Computed values

* Ca6TiO8 (space group Fm-3m): HSE06 calculated direct band gap 5.25 eV, D_calc 3.31 g cm⁻³, energy relative to competing phases 19 meV per atom